Computed values

compound  space group  theory  remark  DOS within ~0.2 eV of E$_{F}$ [states/eV per atom]
Mo$_{2}$TiSe$_{6}$  C2/m  rVV10  doubtful  0.311